Computed values

Within r2SCAN, L10 CuPd (P4/mmm) (remark: doubtful: it includes the strain energy of another functional's geometry) is found to have an energy of mixing from Pd and Cu in the Fm-3m structure of -135.9 meV/atom.